Simulation summary

PBEsol predicts that Pb4SnS2Te3 (R-3m) has a C33 of 70.35 GPa, a C44 of 48.11 GPa, an isotropic Poisson ratio (VRH) of 0.260, an aggregate compressional wave velocity V_P of 3.376 km/s, a S-wave velocity of the polycrystalline material of 1.922 km/s and a Debye temperature from elastic constants of 205.7 K. LDA gives a Ga dopant on a Ti site in titanium orthosilicate (TiSiO4) (Cmmm) (1 of 4 replaced) a substitutional energy of 5.2 eV. r2SCAN gives HfZr3Se2S6 (C2) a mean atomic volume of 25 Å^3/atom. HSE06@PBE gives the (110) surface of antifluorite Li2S (Fm-3m) (8.1 Å film) a CBM depth below vacuum of 1.6 eV. PET-MAD-S 1.6 (machine-learned potential) predicts that a sheet of BiScInSbTe6 has a mixing enthalpy ΔH_mix with respect to BiIn2SbTe6 and BiSc2SbTe6 in the same 2D structure of 1.849 meV atom⁻¹. PBE predicts that a neutral Zr vacancy (4-fold site) in HfZr2TiO8 (I-4) (24-atom cell) has a net spin magnetic moment per cell of 4 Bohr magnetons and a maximum atom-resolved spin moment of 0.472 Bohr magnetons. PBE predicts that an As dopant on a Ge site (next to 3 Ge and 1 Si) in Ge2Si (P3m1) (biaxial ε_∥ = +4.5% in (0001) ({111} in cubic indices), 25% As) has a calculated energy of the lowest unoccupied state relative to the highest occupied state of 0.000 eV. SCAN gives SnGeS2Se2 (Pm) (remark: doubtful: it includes the strain energy of another functional's geometry) a formation energy from the elements of -0.3 eV/atom. PBE gives PbSi9(11-20) (R3m) (4.0 Å thick film) a work function φ of 4.2 eV. PBEsol predicts that ZnGePAs(11-20) (R3m) (8.0 Å thick film) has an ionisation energy of 5.0 eV. PBE gives Co2GeSi(001) (P2_1) (13.7 Å thick film) a work function φ of 4.5 eV. SevenNet-l3i5 (machine-learned potential) gives an Ag dopant on a Pt site in HfPtSi (Pnma) (1 of 8 replaced) a substitutional energy of 2.3 eV. HSE06@PBE predicts that Ga3AlIn2N6 (P31m) has a calculated min. direct gap of 2.415 eV. PBEsol gives a neutral F vacancy (site 4 of 4) in MnNi3F8 (P2/m) (supercell of 24 atoms) a mean radial displacement of the defect's first coordination shell (positive outward) of -0.022 Å and a largest host-atom relaxation distance of 0.115 Å. PBEsol gives Al4Sb3As (P-43m) a B_0 of 58 GPa. HSE06 gives GeSi2O6 (C2) a calculated largest energy gap near the Fermi level of 6.514 eV and a calculated energy of the lowest unoccupied state relative to the highest occupied state of 6.514 eV.